Calculations on Ni at the Σ3 CSL twist boundary on the (110) plane of bcc Mo (1.19 solute atoms per nm²) with DFT (PBEsol) (remark: the same calculation in r2SCAN missed its lab check) yield a segregation energy from its most stable site in bulk Mo (negative if bound) (most stable site) of -0.38 eV. Calculations on Ta diffusion along the coincidence-site-lattice interface between Mo(110) and β-Si<sub>3</sub>N<sub>4</sub>(0001) (matched at 15:2 surface cells, rotated by 19.5°, Si3N4 strained by 3.6% and 1.5%) with DFT (PBEsol) (remark: the same calculation in r2SCAN missed its lab check; an idealized interface) yield a segregation energy from its most stable site in bulk Mo (negative if bound) of -0.33 eV.